Calculated properties

## cubic GaAu2Mn [Fm-3m], (110) surface plane, 8.9 Å thick
optPBE-vdW results
net magnetization: 1.05 μ_B/atom